Compound, System, Theory, Remark, +1/-1 trap level above the valence band edge of 4H-SiC [eV]
a Si vacancy near the interface of SiO2 on 4H-SiC(11-20), "5.3 Å into the 4H-SiC from interface 2, at a site bonded to 4 C", TASK, one site in one model; a metastable level in HSE06; the defect moves or rebonds away from this site; the same calculation in HSE06 missed its lab check, 1.30